Calculated properties

HfZrTiS6 (space group P3m1), Se substituting for S (site 6 of 6), 1 in 24 | rVV10 | computed largest energy gap near the Fermi level: 0.533 eV | computed HOMO-LUMO gap: 0.533 eV